- trigonal FrRb2I3 (P-3m1): r²SCAN+rVV10 formation energy -1.7 eV/atom
- orthorhombic TaNbIrPd (Pmmm): r2SCAN formation energy -0.5 eV/atom